Simulation summary

Within r²SCAN, ScAuGe (P-62m) is found to have a shortest Au–Ge bond length of 2.57 Å and a shortest Sc–Ge bond length of 2.84 Å.